Computed values

## ordered In0.6Ga0.4As0.4Sb0.6 [R3m], N_As (next to 4 In), 1/8 substitution
PBE0-1/3+SOC results
calculated largest energy gap near the Fermi level: 0.740 eV
calculated occupied-unoccupied gap: 0.740 eV